DFT results

Within DD-PBE0 on HSE06 geometries, Mg on Ga's site next to Zn on Ga's site in wurtzite GaN (space group P63mc) (charge -1, spin 1/2, about C1 symmetry, nucleus: Ga with 4 N at 1.94 to 1.96 Å, 4.86 Å from the atom with the most spin) (remark: the isotropic part lacks core polarization) is found to have an isotropic ⁶⁹Ga hyperfine coupling a of -19.0 MHz and an axial ⁶⁹Ga hyperfine coupling b (A∥ = a + 2b) of 4.02 MHz.
A substitutional Se impurity at the O site (Se<sub>O</sub>) in β-gallium oxide (space group C2/m) (charge +3, spin 1/2, on the O site with 3 Ga at a mean 1.91 Å, about C1 symmetry, nucleus: Ga with 4 O at 1.81 to 1.89 Å, 3.1 Å from the atom with the most spin) was studied in r²SCAN on HSE06 geometries (remark: this charge is never the stable one; the isotropic part lacks core polarization; in a test radical the isotropic part was over 25% off the all-electron value), where its isotropic ⁶⁹Ga hyperfine coupling a equals -25.1 MHz and its axial ⁶⁹Ga hyperfine coupling b (A∥ = a + 2b) equals 0.39 MHz.
A substitutional Co impurity at the Ga site (Co<sub>Ga</sub>) in cubic gallium arsenide (charge -1, spin 3/2, about Td symmetry, nucleus: Ga with 4 As at 2.45 to 2.46 Å, 8.01 Å from the atom with the most spin, mean of 12 alike) was studied in DFT-HSE06 (remark: the isotropic part lacks core polarization), where its isotropic ⁶⁹Ga hyperfine coupling a equals 2.77 MHz and its axial ⁶⁹Ga hyperfine coupling b (A∥ = a + 2b) equals 0.16 MHz.